According to DFT (r2SCAN), LiIrTe2 in R-3m has a hole effective mass m<sub>h</sub>* harmonically averaged over directions of 0.698 m₀.